DFT results

GGA-PBEsol gives Y$_4$SiSeS$_2$ in P2/m, no. 10 an elastic Debye temperature θ$_D$ of 389.6 K.
GGA-PBEsol predicts that BaSi4O9 in C2 has an elastic Debye temperature θ$_D$ of 548.8 K.
GGA-PBEsol gives Au$_2$Te$_2$Se in C2/m, no. 12 an elastic Debye temperature θ$_D$ of 190.9 K.
GGA-PBEsol predicts that ordered HfTa$_{0.5}$Nb$_{0.5}$C$_2$ in Pmm2, no. 25 has an elastic Debye temperature θ$_D$ of 605.5 K.
GGA-PBEsol predicts that Al$_2$AuZr in P4/mmm, no. 123 has an elastic Debye temperature θ$_D$ of 369.2 K.
GGA-PBEsol gives SbInSe$_3$ in P2$_1$/m, no. 11 an elastic Debye temperature θ$_D$ of 194.6 K.
HSE06 hybrid DFT gives VPd2Zn in P4/mmm an elastic Debye temperature θ$_D$ of 397.1 K.
SG4 gives Cu$_2$P in Fm$\bar{3}$m, no. 225 an elastic Debye temperature θ$_D$ of 398.0 K.